DFT results

crystal	symmetry	system	method	result
BaHf(PO4)2	P-3, trigonal	at a temperature of 300 K	r2SCAN	four-phonon share of heat-carrying phonon scattering in per cent 20; percentage of lattice thermal conductivity from wave-like tunnelling 19
Sr2(CN2)F2	P-3m1, trigonal	at a temperature of 300 K	r2SCAN	four-phonon share of heat-carrying phonon scattering in per cent 8; percentage of lattice thermal conductivity from wave-like tunnelling 3
Na5Y4Si4O16F	I-4	at 300 K	r2SCAN	four-phonon share of heat-carrying phonon scattering in per cent 19
CaB5O7F3	Cmc2_1, orthorhombic	at a temperature of 300 K	r2SCAN	four-phonon share of heat-carrying phonon scattering in per cent 5; percentage of lattice thermal conductivity from wave-like tunnelling 16
cubic gadolinia	-	at a temperature of 300 K	r2SCAN	four-phonon share of heat-carrying phonon scattering in per cent 2; percentage of lattice thermal conductivity from wave-like tunnelling 7
La2CrO6	C2/c, monoclinic	at a temperature of 300 K	r2SCAN	four-phonon share of heat-carrying phonon scattering in per cent 12; percentage of lattice thermal conductivity from wave-like tunnelling 14
Dy(OH)2Cl	P21/m	at 300 K	r2SCAN+rVV10	four-phonon share of heat-carrying phonon scattering in per cent 11; percentage of lattice thermal conductivity from wave-like tunnelling 4
Rb2USi4O12	P-1, triclinic	at a temperature of 300 K	r2SCAN	four-phonon share of heat-carrying phonon scattering in per cent 13; percentage of lattice thermal conductivity from wave-like tunnelling 48
CsNp(PO4)2	P-3	at 300 K	r2SCAN	four-phonon share of heat-carrying phonon scattering in per cent 17; percentage of lattice thermal conductivity from wave-like tunnelling 12
ScNb3(PO4)6	R3, rhombohedral	at a temperature of 300 K	r2SCAN	four-phonon share of heat-carrying phonon scattering in per cent 9; percentage of lattice thermal conductivity from wave-like tunnelling 34
Zn4P6ON12	I-43m, cubic	at a temperature of 600 K	r2SCAN	four-phonon share of heat-carrying phonon scattering in per cent 8; percentage of lattice thermal conductivity from wave-like tunnelling 4
ahlfeldite (NiSeO3·2H2O)	-	at a temperature of 300 K	r2SCAN+U	four-phonon share of heat-carrying phonon scattering in per cent 7; percentage of lattice thermal conductivity from wave-like tunnelling 13
Pd(SO4)2	C2/m, monoclinic	at a temperature of 300 K	r2SCAN+rVV10	four-phonon share of heat-carrying phonon scattering in per cent 10; percentage of lattice thermal conductivity from wave-like tunnelling 3
titanium(IV) sulfite	P2_1/c, monoclinic	at a temperature of 300 K	r2SCAN+U	four-phonon share of heat-carrying phonon scattering in per cent 15; percentage of lattice thermal conductivity from wave-like tunnelling 26
eldfellite-type NaV(SO4)2	-	at a temperature of 300 K	r2SCAN+U	four-phonon share of heat-carrying phonon scattering in per cent 11; percentage of lattice thermal conductivity from wave-like tunnelling 16
BaN	C2/m, monoclinic	at a temperature of 300 K	r2SCAN+rVV10	four-phonon share of heat-carrying phonon scattering in per cent 12
lanthanum oxycarbonate	C2/c, monoclinic	at a temperature of 300 K	r2SCAN	four-phonon share of heat-carrying phonon scattering in per cent 13; percentage of lattice thermal conductivity from wave-like tunnelling 16
AgZnPO4	P21/c	at 300 K	r2SCAN	four-phonon share of heat-carrying phonon scattering in per cent 12; percentage of lattice thermal conductivity from wave-like tunnelling 33
Ca(SCN)2	C2/c	at 300 K	r2SCAN	four-phonon share of heat-carrying phonon scattering in per cent 15; percentage of lattice thermal conductivity from wave-like tunnelling 17
CuS2O7	P-1, triclinic	at a temperature of 300 K	r2SCAN	four-phonon share of heat-carrying phonon scattering in per cent 11; percentage of lattice thermal conductivity from wave-like tunnelling 13
ZnSO4·H2O	C2/c, monoclinic	at a temperature of 300 K	r2SCAN	four-phonon share of heat-carrying phonon scattering in per cent 11; percentage of lattice thermal conductivity from wave-like tunnelling 13
Ba2(CO3)F2	Pbcn, orthorhombic	at a temperature of 300 K	r2SCAN	four-phonon share of heat-carrying phonon scattering in per cent 8; percentage of lattice thermal conductivity from wave-like tunnelling 20
NaBaP3O9	P212121	at 300 K	r2SCAN	four-phonon share of heat-carrying phonon scattering in per cent 9; percentage of lattice thermal conductivity from wave-like tunnelling 23
Ca3Al2Ge3O12 garnet	-	at a temperature of 600 K	r2SCAN	four-phonon share of heat-carrying phonon scattering in per cent 5; percentage of lattice thermal conductivity from wave-like tunnelling 25